Computed values

crystal & system & theory & remark & effective coordination number of Pb & largest displacement of Pb from its ideal site [Å] & largest displacement of O from its ideal site [Å] & mean bond length of H [Å] & shortest bond of H [Å] & effective coordination number of H \\
\hline
(Pb, H) co-doped rutile TiO$_2$ (1 Ti-site Pb and 2 interstitial H in 8 f.u.) & lowest-energy arrangement identified, zero stress, space group Cm (No. 8) & r2SCAN+rVV10 & not checked against measurements & 5.6 & 0.41 & 0.47 & 0.970 & 0.970 & 1 \\